DFT results

We ran r²SCAN on Cu3Ge3Si5As9 in P2 and found that its V/N is 21 A^3/atom.